Simulation summary

## MnUO4 (Cmmm)
r2SCAN+U shifted to the HSE06 gap results
computed offset of the absorption onset above the band gap: 0.06 eV
E_onset (direct absorption, α = 10/μm): 2.22 eV
α_dir(589 nm): 5.2 per μm
ideal PCE at 0.5 μm absorber thickness (direct transitions only): 21.6 %

## Y2Se3 (Fddd)
r2SCAN+rVV10 shifted to the HSE06 gap results
computed offset of the absorption onset above the band gap: 0.74 eV
E_onset (direct absorption, α = 10/μm): 3.03 eV
α_dir(589 nm): 0.00 per μm
ideal PCE at 0.5 μm absorber thickness (direct transitions only): 5.9 %

## AuRhS2 (R-3m)
r2SCAN shifted to the HSE06 gap results
computed offset of the absorption onset above the band gap: 0.73 eV
E_onset (direct absorption, α = 10/μm): 2.42 eV
α_dir(589 nm): 0.00 per μm
ideal PCE at 0.5 μm absorber thickness (direct transitions only): 9.8 %

## Cs3Pm2AcTe6 (C2/m)
r2SCAN+rVV10 shifted to the HSE06 gap results
remark: 4f levels left out
computed offset of the absorption onset above the band gap: 0.57 eV
E_onset (direct absorption, α = 10/μm): 2.81 eV
α_dir(589 nm): 0.00 per μm
ideal PCE at 0.5 μm absorber thickness (direct transitions only): 7.2 %